monoclinic aluminium niobate, start: r²SCAN by G0W0 from r²SCAN => lowest direct r2SCAN+G0W0 bandgap 6.15 eV, energy difference between the lowest direct and fundamental quasiparticle gaps (G₀W₀, r²SCAN starting point) 0.21 eV